- cadmium copper aluminum oxide (CdCuAl4O8) (F-43m, no. 216): DFT-r2SCAN (remark: doubtful: the average over energy may be far from the value at the Fermi level itself, and can even change the other way) DOS within ~0.4 eV of EF 0.223 states/eV per atom, spin polarisation near the Fermi level -97.02 %
- NiAs-type TiAs (P63/mmc), (11-20) surface, 9.0 Å film: DFT (LDA) (remark: doubtful: it includes the strain energy of another functional's geometry) surface energy per unit area 1.7 J/m2
- BiNaSSe (R3m, no. 160), (11-20) facet, t_film = 6.1 Å: AM05 surface energy per unit area 0.6 J/m2
- aluminum indium phosphide (Al3InP4) (P-43m, no. 215): GFN1-xTB (tight binding) polycrystalline shear wave velocity 3.230 km s⁻¹, Debye temperature ΘD from the average sound velocity 380.1 K
- rutile O2Sn (P4_2/mnm, no. 136): DFT-PBE cell parameter a 4.832 Å, lattice parameter c 3.243 Å, density ρ 6.611 g cm⁻³, mean distance to the closest neighbouring atom 2.092 Å, minimum nearest-neighbour distance 2.092 Å [experiment: a = 4.738, c = 3.187 Å (tetragonal), density 6.99 g/cm³ (cassiterite, pure material)]
- copper lead oxide (CuPbO2) (P4mm, no. 99): rev-vdW-DF2 cell parameter a 3.906 Å, lattice parameter c 3.902 Å, density ρ 8.443 g cm⁻³, mean distance to the closest neighbouring atom 2.077 Å, average layer-to-layer distance 3.902 Å
- vanadium oxide (V2O5) (Pnma, no. 62): DFT-PBE cell parameter a 8.623 Å, unit-cell parameter b 6.505 Å, lattice parameter c 7.735 Å
- BiLuSbSc (R3m, no. 160), (11-20) facet, t_film = 8.6 Å: DFT-PBE electron work function 4.0 eV
- Pb2SSe (P4mm, no. 99), (110) facet, t_film = 15.3 Å: DFT (LDA) (remark: doubtful: it includes the strain energy of another functional's geometry) surface energy per unit area 0.4 J/m2
- 2H-WTe2 (P63/mmc), neutral Te interstitial, 24-atom cell, Te-rich: rev-vdW-DF2 formation energy E_f 4.3 eV
- SrTiO3 (Amm2), neutral O vacancy (5-fold site), 30-atom cell, from the pure elements: DFT-PBE formation energy E_f 5.3 eV
- wurtzite GeSi (P6_3mc, no. 186), Al incorporated on the Si sublattice, 1 out of 18: DFT (LDA) (remark: doubtful: it includes the strain energy of another functional's geometry) ΔE_sub 0.3 eV
- PPbSY, (110) film, thickness: approx. 12 Å, indexing: ordered cell: DFT-PBE (remark: doubtful) electron work function 3.3 eV
- MnP-type NiSi, (001) facet, t_film = 11.2 Å: WC electron work function 4.3 eV [experiment: NiSi (Pnma): work function 4.84 eV (approximate value)]
- NbMoS4 (Pmma), Ta substituting for Nb, 1 in 4: PBE+D3(BJ) cell parameter a 11.88 Å, unit-cell parameter b 3.231 Å, lattice parameter c 5.603 Å, ⟨dNN⟩ (dopant site, 6-fold coordination) 2.444 Å, relative change in mean atomic volume 0.230 %
- Li16Nb2OP8 (R-3, no. 148): HSE06@PBE computed E_gap 2.5 eV
- intermetallic Nb3Sn (Pm-3m, no. 221): WC (remark: doubtful: the k-mesh, or the interpolation on it, may be too coarse) DOS within ~0.2 eV of EF 0.994 states/eV per atom
- HfS2Se2Sn (P2/m, no. 10), neutral Se self-interstitial, 24-site supercell, all Δμ = 0 relative to the elemental phases: PET-MAD-S 1.6+D3(BJ) (machine-learned potential) formation energy E_f 1.4 eV
- HfSSe, sheet: DFT (LDA) valence band maximum below the vacuum level 5.9 eV
- cadmium magnesium fluoride (CdMg3F8) (C2/m, no. 12), O incorporated on the F sublattice (site 3 of 3), dopant: O, 6.25%: DFT-r2SCAN total spin magnetic moment of the cell 1 μB
- In2AlAs3 (I-4m2), (100) surface, 6.4 Å film: PET-MAD-S 1.6 (machine-learned potential) surface energy per unit area 0.7 J/m2
- BGaSb2 (R3m, no. 160), (11-20) facet, t_film = 8.0 Å: DFT-PBE conduction band minimum below the vacuum level 4.2 eV
- HfZrSe4 (P-3m1), Bi substituting for Se (site 1 of 4), 1 in 24: optB88-vdW (remark: doubtful: the moment doesn't fit the electron count, so bands are partly filled on this k-mesh) total spin magnetic moment of the cell 0.772 μB, highest spin magnetic moment among all atomic sites 0.278 μB
- alpha-cristobalite O2Si (P4_12_12, no. 92), (001) facet, t_film = 7.1 Å: RPBE (remark: doubtful: it includes the strain energy of another functional's geometry) surface energy per unit area 1.8 J/m2 [experiment: O2Si (amorphous): mean surface energy 0.26 J/m² (296 K, total surface energy, anhydrous, heat of solution)]
- silver hafnium sulfide (Ag4HfS4) (I-42m, no. 121), Se incorporated on the S sublattice, 1 out of 16: revPBE computed largest Eg near the Fermi energy 1.371 eV, computed energy gap between occupied and unoccupied states 1.371 eV
- Ca2IN (R-3m, no. 166), (11-20) facet, t_film = 7.5 Å: DFT-r2SCAN conduction band minimum below the vacuum level 1.8 eV
- C2SiTa (P3m1, no. 156), neutral interstitial H atom, cell size N_atoms = 36: DFT-PBEsol DOS within ~0.4 eV of EF 0.293 states/eV per atom
- B2 ScRu (Pm-3m), (110) surface, 9.1 Å film: DFT-r2SCAN DOS within ~0.2 eV of EF 0.872 states/eV per atom
- AsCs8I4Mg4Sb3 (P1, no. 1): DFT (LDA) CBM effective mass 0.20 mₑ
- BiSbSe2Te (R3m, no. 160), sheet, 2-layer slab: r²SCAN+rVV10 (remark: doubtful) valence band maximum below the vacuum level 5.7 eV
- MgScGaO4 (R3m), (11-20) surface, 4.9 Å film: DFT-r2SCAN mean distance to the closest neighbouring atom 1.934 Å, film thickness (nucleus to nucleus) 3.491 Å, minimum nearest-neighbour distance 1.860 Å
- GeSi5 (P-1), neutral Si interstitial, 24-atom cell: DFT-PBE computed energy gap between occupied and unoccupied states 0.000 eV